Simulation summary

Compound; Symmetry; Theory; Result
BaMg4Ag2Zn; No. 166; r²SCAN; ρλ along the worst axis 209 ×10⁻¹⁶ Ω m²
Ca2Au6In3; No. 65; r²SCAN; ρλ along the worst axis 15.3 ×10⁻¹⁶ Ω m²
Sn6AsTe3S2; No. 12; r²SCAN+rVV10; ρλ along the worst axis 30.3 ×10⁻¹⁶ Ω m²
Ta4W3Al; Pmmm; r²SCAN; ρλ along the worst axis 23.4 ×10⁻¹⁶ Ω m²
La2Pd3PtZn4; No. 115; r²SCAN; ρλ along the worst axis 21.3 ×10⁻¹⁶ Ω m²
CoRh5Ir4; No. 123; r²SCAN; ρλ along the worst axis 14.4 ×10⁻¹⁶ Ω m²
Sr2Ag3Ga5; No. 72; r²SCAN; ρλ along the worst axis 21.6 ×10⁻¹⁶ Ω m²
SrRu2Sn2B; No. 123; r²SCAN; ρλ along the worst axis 28.4 ×10⁻¹⁶ Ω m²
Sr3Pt2Al2; Pbcm; r²SCAN; ρλ along the worst axis 79.6 ×10⁻¹⁶ Ω m²
La2AuGa; No. 123; r²SCAN; ρλ along the worst axis 15.6 ×10⁻¹⁶ Ω m²
SrCa; Pmma; r²SCAN; "ρλ along the worst axis 110 ×10⁻¹⁶ Ω m²; spin polarisation of the current 82 %"
Sc3WRu4; R-3m; r²SCAN; ρλ along the worst axis 16.9 ×10⁻¹⁶ Ω m²